Calculated properties

gaseous GaMeI2⁺, doublet, cation of: diiodo(methyl)gallium
functional: ωB97X-D3(BJ)
zero-point energy: 1.026 eV
highest harmonic wavenumber: 3193 cm-1